clean Ge(100)-p(2×2) surface with asymmetric dimers, surface Ge atom (bonded to H and 3 Ge; 0.4 Å below the adsorbate-free surface's top heavy atom) beside reacted HCl (split into Cl (on Ge) and H (on Ge)), adsorbed at a surface density of 0.78 × 10¹⁴ per cm²
functional: r2SCAN+rVV10
remark: other products may be lower
bond length Ge-H: 1.54 Å
shortest bond length Ge-Ge: 2.45 Å
longest bond length Ge-Ge: 2.51 Å

Hf0.5Zr0.5O2:Ca (Pca2₁, 9.38% cation-site substitution, 4.69% of O sites vacant for charge balance), zero external stress, one special quasi-random Zr15Hf14Ca3O61 cell, domain-wall-free switching with interchange of the spacer and polar layers
functional: HSE06 on r2SCAN+rVV10 geometries
remark: not checked against measurements; a more distorted form of the stress-free polar phase is lower; includes an atom's hop to another site
switching barrier: 9.3 meV per formula unit

carborundum (space group P6_3mc), 90° Shockley partial dislocation on the basal plane, 4H polytype, Burgers vector 1/3⟨1-100⟩, line along ⟨11-20⟩, glide plane (0001), core structure: glide set, with the single-period reconstruction, dipole array with cores 19 Å apart
functional: r²SCAN
remark: not checked against measurements
smallest bond angle (at the C core): 96 degrees
largest bond angle (at the C core): 134 degrees
lowest change in an atom's Voronoi volume from the bulk (at the C core): -7.6 %
highest change in an atom's Voronoi volume from the bulk (at the C core): 6.3 %

the gas-phase dissociation Mo(O2CH)3⁺ → Mo(O2CH)2⁺ + O2CH
functional: ωB97M-V//ωB97X-D3(BJ)
remark: not checked against measurements
dissociation energy at 0 K: 4.05 eV

bare Ru(0001), O atom (in CO; bonded to C; one of 2 alike) of reacted Cr(CO)6 (split into C4CrO4 (on Ru) and 2 × CO (on Ru)), coverage 0.99 per nm²
functional: r2SCAN+rVV10
remark: other products may be lower
bond length O-C: 1.19 Å
height above the adsorbate-free surface's top heavy atom: 2.5 Å

gaseous Ru(allyl)I(CO)2, name: (allyl)dicarbonyliodoruthenium
functional: binary-encounter-Bethe (BEB) theory on Hartree-Fock orbitals with an ωB97M-V threshold
remark: not checked against measurements; Hartree-Fock's electronic state may differ from DFT's
peak total electron-impact ionization cross section: 21.9 Å²
electron energy at the peak of the ionization cross section: 74 eV

underdense amorphous InGaZnO4 of density 5.53 g/cm³, O atom (bonded to 2 Ga and 1 Zn; 2.76 Å from the defect) at interstitial H (charge -1; as a hydroxyl; nearest metals Ga at 2.3 Å, Ga at 2.4 Å, Ga at 3.0 Å, Ga at 3.0 Å and Ga at 3.1 Å)
functional: HSE06 on r2SCAN geometries
remark: such values missed their lab check; a learned potential made the glass; metals trap two of the electrons, and in HSE06 such forms are almost never as stable as charge +1; includes a lasting rearrangement of the glass
quadrupole coupling C_Q of ¹⁷O: 5.64 MHz

hydroxylated α-Al2O3(0001), with 15.3 bridging OH per nm², reaction O-H* + MoOCl4 → O-MoOCl3* + HCl (first ligand exchange), 1.37 nm² cell
functional: HSE06-D3(BJ)//r2SCAN+rVV10
remark: not checked against measurements
adsorption energy before reaction (negative if bound): -1.01 eV
reaction energy (from the separated reactants to the separated products): -0.51 eV
reaction energy (from the separated reactants to the separated products, at the best site found): -1.05 eV
reaction energy (from the separated reactants to the adsorbed products, before desorption): -1.07 eV
desorption energy of the gaseous product: 0.56 eV

peroxide O-O bond arising from self-trapping of holes (net charge +2) in amorphous In-Ga-Zn-O with [In]:[Ga]:[Zn] = 2:1:3, on atoms within a few Å of an O site at the top of the valence band, originally bonded to Zn at 1.93 Å, Zn at 1.95 Å, Zn at 2.00 Å, In at 2.52 Å, Fermi level at the conduction band minimum, against the perfect film
functional: HISS
remark: a learned potential made the glass; not checked against measurements, and a related check on crystals missed; one site in one model
formation energy (charge +2): 3.63 eV

molybdenum (space group Im-3m), freestanding 0.89-nm-thick (110)-oriented thin film, thickness 4 ML, temperature 300 K, current direction [001]
functional: PBEsol + non-self-consistent spin-orbit coupling on rescaled r2SCAN geometries
remark: not checked against measurements
ballistic conductance per width (Fermi level shifted by -0.2 eV): 18.3 G₀/nm
ballistic conductance per width (Fermi level shifted by -0.1 eV): 18.7 G₀/nm
ballistic conductance per width (Fermi level shifted by +0.1 eV): 20.7 G₀/nm
ballistic conductance per width (Fermi level shifted by +0.2 eV): 21.4 G₀/nm

wurtzite AlN with In on 33.3% of the cation sites, (0001) film at +3% biaxial strain, one quasi-random Al32In16N48 cell
functional: PBEsol
remark: not checked against measurements
longitudinal sound speed along c at open circuit: 7.73 km/s

Al2Ca (space group Fd-3m), random substitution of aluminum by calcium, 5.9 defects per 100 lattice sites, i.e. 9% of the Al sublattice
functional: PBEsol
root-mean-square displacement of the atoms from their lattice sites: 0.12 Å
largest principal strain against the perfect crystal at equal volume (in any cell, uncertain by up to 2 points): 0.2 %

tetragonal (P42/nmc) ZrO2 doped with 6.25 at.% Te (cation basis), zero stress, one Zr30Te2O64 special quasirandom structure (SQS)
functional: r2SCAN+rVV10
remark: not checked against measurements
mean optical permittivity: 5.22

m-hafnium dioxide, substitutional Y impurity at the Hf site, defect charge -1, conc. 1E20 cm-3, w/o free-carrier scattering, directional avg.
functional: HSE06 (partly with r2SCAN force constants) + T-matrix and Boltzmann transport
remark: the same calculation in r2SCAN missed its lab check on dopants that give free carriers; the host's anharmonic force constants fit less well than usual
lattice thermal conductivity at 300 K (with only the defect's mass change): 12.6 W/(m K)

zinc-blende-type AlN alloyed with Ca and Ta at cation fractions of 4.17% and 2.08%, respectively, zero stress, one Al45Ca2TaN48 special quasirandom structure (SQS)
functional: LDA
remark: not checked against measurements
lattice constant a: 4.386 Å

CHCHC* → CHC* + CH* on Ni(111)
functional: optB88-vdW//rev-vdW-DF2
remark: the same calculation in rev-vdW-DF2 missed its lab check
activation barrier from the adsorbed reactant: 0.97 eV

gas-phase reaction Ru(dmbd)(CO)2 + SiH3NHSiH3 → RuH(N(SiH3)2)(dmbd)(CO)2, second reactant: a molecular model of an imide bridge; surface modeled: silicon nitride; dmbd: 2,3-dimethylbutadiene
functional: PW6B95-D3(BJ)//ωB97X-D3(BJ)
remark: not checked against measurements; the new group bends back onto the metal, which a surface may not allow
reaction enthalpy at 298 K: -8.6 kJ/mol

freestanding (-111)-oriented monoclinic HfO2 (P21/c) thin film with a thickness of 6 cation layers, 2×1 cell, bare, doped with 1 Si for Hf per 87 Å² cell, dopants in the second cation layer
functional: r2SCAN+rVV10
remark: this method missed its lab check
segregation energy from the film's middle (negative if favorable): -0.155 eV per Si

perovskite (SrTiO3)_8 cell with 1 H inserted interstitially and Al occupying 1 of the Ti positions, most stable arrangement identified, P1 cell fully relaxed at 0 GPa
functional: HSE06 on r2SCAN+rVV10 geometries
remark: not checked against measurements
calculated band gap: 3.3 eV

the aqueous cleavage of the B-O bond of B(OH)2-OSi(OH)3 (a cluster model of borosilicate glass) by NH2OH (by its O), 3 further explicit waters, etchant at 1 mol/L, associative path
functional: ωB97M-V/C-PCM//B3LYP-D4
remark: this method missed its lab check
Gibbs energy of the product complex relative to the separated reactants (25 °C): 15.2 kJ/mol

OH-covered Cu2O(100) (5.6 bridging OH per nm²), a model for native Cu oxide, reaction [C5H7O2]* + MoCl5 → Cl* + [C5H7O2]MoCl4* at a full inhibitor layer of acetylacetone (enol) (bound by Hacac + OH* → C5H7O2* + H2O; 2.8 per nm²), less one molecule per cell,, surface cell area 1.43 nm²
functional: r2SCAN+rVV10
remark: not checked against measurements; its electronic state is in doubt
transition-state energy (relative to the separated reactants): -1.20 eV
activation barrier (from the adsorbed state): 1.52 eV

wurtzite Al0.67Sc0.33N with B on 8.33% of the cation sites, (0001) film at +2% biaxial strain, one quasi-random Al28Sc16B4N48 cell
functional: PBEsol
remark: not checked against measurements
static permittivity perpendicular to c (at fixed strain): 11.01
static permittivity along c (at fixed strain): 19.94

adsorbed Cu4 cluster on fully passivated Si(100)-(2×1) with one Si–OH and one Si–H bond per dimer and every OH on the same side of the dimer row, lowest-energy isomer identified, without surface reaction
functional: HSE06+D3(BJ)//r2SCAN+rVV10
remark: the same calculation in r2SCAN+rVV10 missed its lab check; an atom lies within the surface; may include a change of the surface itself; includes the cost of raising sunken adatoms to the surface; rests on an intact structure that is metastable against reacting with the surface
binding energy per atom against isolated adatoms (positive if bound): 0.53 eV

ordered Sc0.125Al0.875N (space group Cm), B interstitial defect, ordered alloy, under the most favorable growth conditions for the defect, Δμ_B = -0.37 eV relative to the elemental phase
functional: r2SCAN with HSE06 band edges
remark: a lower state may be missing; the host itself is unstable; the chemical potentials are unsure; not checked against measurements
formation energy with Fermi level at valence band top (charge +2): -2.29 eV
formation energy with Fermi level at valence band top (charge +1): 0.80 eV
formation energy with Fermi level at valence band top (charge 0): 5.26 eV
formation energy with Fermi level at valence band top (charge -1): 9.62 eV
formation energy with Fermi level at valence band top (charge -2): 14.27 eV
formation energy with Fermi level in mid gap: 3.06 eV